First-principles data

## wurtzite GaN, B–Be defect pair (B$_{\mathrm{Ga}}$–Be$_{\mathrm{i}}$), charge +1, spin 1/2, about Cs symmetry, nucleus: Ga with 4 N at 1.93 to 1.95 Å, 4.81 Å from the atom with the most spin, mean of 2 alike
r²SCAN on HSE06 geometries results
remark: this charge is never the stable one
⁶⁹Ga quadrupolar coupling constant C$_Q$: 2.77 MHz
local spin population from Voronoi analysis: 0.006 electrons